Formula; Space group; Method; Static dielectric constant
Li₂PbSiO₄; I4̄2m; DFT (r2SCAN); 34.9